DFT results

Calculations on ThMg7B16 in P6/mmm with r2SCAN meta-GGA yield a net magnetic moment μ of 0.0 μ_B/atom.
Calculations on Na2PSe2S in C2/m with r2SCAN+rVV10 yield a net magnetic moment μ of 0.0 μ_B/atom.
With r2SCAN meta-GGA, we obtain for Nb7Ir22Zn7 in C2/m a net magnetic moment μ of 0.0 μ_B/atom.
With HSE06+D3, we obtain for ordered GaTe0.5Se0.5 in P63mc a net magnetic moment μ of 0.0 μ_B/atom.
Calculations on PtHg in P4/mmm with r2SCAN meta-GGA yield a net magnetic moment μ of 0.0 μ_B/atom.
With r2SCAN meta-GGA, we obtain for Zr2SnO5 in P-1 a net magnetic moment μ of 0.0 μ_B/atom.
Calculations on Sc2NiGa in Fm-3m with r2SCAN meta-GGA yield a net magnetic moment μ of 0.0 μ_B/atom.
With r2SCAN meta-GGA, we obtain for Sr3P4O13 in P-1 a net magnetic moment μ of 0.0 μ_B/atom.
Calculations on BiScS3 in R-3 with HSE06+D3 yield a net magnetic moment μ of 0.0 μ_B/atom.
With r2SCAN+rVV10, we obtain for SiPSe in P21/c a net magnetic moment μ of 0.0 μ_B/atom.
With r2SCAN meta-GGA, we obtain for Gd4NiHf2O12 in P1 (remark: the magnetic order is undecided) a net magnetic moment μ of 0.1 μ_B/atom.
Calculations on RhCu3H in R3m with r2SCAN meta-GGA yield a net magnetic moment μ of 0.0 μ_B/atom.
Calculations on Ge2SiN4 in Imma with r2SCAN meta-GGA yield a net magnetic moment μ of 0.0 μ_B/atom.
Calculations on Cs3Zr7BCl20 in R-3c with r2SCAN+rVV10 yield a net magnetic moment μ of 0.0 μ_B/atom.
With r2SCAN+U, we obtain for GeV2MoO10 in P4/n a net magnetic moment μ of 0.0 μ_B/atom.
With HSE06 hybrid DFT, we obtain for CsTiO(OH)3 in R-3m a net magnetic moment μ of 0.0 μ_B/atom.
Calculations on Rb6Cu3MnTa2Se4S8 in Fddd with r2SCAN meta-GGA (remark: the magnetic order is undecided) yield a net magnetic moment μ of 0.1 μ_B/atom.
Calculations on CoNiAlSi in F-43m with r2SCAN meta-GGA yield a net magnetic moment μ of 0.0 μ_B/atom.
With DFT (PBEsol), we obtain for LaZr4C2N3 in R-3m a net magnetic moment μ of 0.0 μ_B/atom.
With r2SCAN meta-GGA, we obtain for MnGe16MoSi6O48 in P1 (remark: the magnetic order is undecided) a net magnetic moment μ of 0.1 μ_B/atom.
With HSE06 hybrid DFT, we obtain for ordered Na3Sb0.5P0.5 in I41/amd a net magnetic moment μ of 0.0 μ_B/atom.
With r2SCAN+rVV10, we obtain for In2GeI8 in C2/m a net magnetic moment μ of 0.0 μ_B/atom.
With r2SCAN+U, we obtain for Fe2Ti3O8 in P43212 a net magnetic moment μ of 0.0 μ_B/atom.
Calculations on CoOs2Au2Al4 in I4/mmm with r2SCAN meta-GGA yield a net magnetic moment μ of 0.0 μ_B/atom.
Calculations on Sr4AgO6 in C2/c with r2SCAN meta-GGA yield a net magnetic moment μ of 0.0 μ_B/atom.
With r2SCAN0, we obtain for ZnSc2O4 spinel a net magnetic moment μ of 0.0 μ_B/atom.
With r2SCAN meta-GGA, we obtain for Sc2Ti8C9 in C2/m (remark: the magnetic order is undecided) a net magnetic moment μ of 0.0 μ_B/atom.
With r2SCAN+rVV10, we obtain for CaMgW2N4 in P-3m1 a net magnetic moment μ of 0.0 μ_B/atom.
Calculations on Ca2Ru2O7 in Fd-3m with r2SCAN+rVV10 yield a net magnetic moment μ of 0.0 μ_B/atom.
Calculations on Zn10Ti19O48 in P1 with r2SCANh yield a net magnetic moment μ of 0.0 μ_B/atom.
With r2SCAN meta-GGA, we obtain for Ta2SbO6F3 in C2 a net magnetic moment μ of 0.0 μ_B/atom.
Calculations on K2ZnGeO4 in Pca21 with r2SCAN meta-GGA yield a net magnetic moment μ of 0.0 μ_B/atom.